DFT results

According to r2SCAN ΔSCF on r2SCAN+rVV10 geometries, a P atom (bonded to 3 H, and to Al of the surface) of intact adsorbed PH3 on bare, unpassivated (0001) surface of the α polymorph of Al2O3 (coverage 0.73 per nm²) (remark: not checked against measurements) has a P 2p3/2 BE shift from P with 3 bonded H neighbors in PH3 vapor of 0.72 eV, a P 2p3/2 BE shift, initial-state part (reference: P bonded to 3 H in gas-phase PH3) of 1.91 eV and a final-state component ΔE_final of the P 2p3/2 shift from P bonded to 3 H in PH3 gas of -1.19 eV.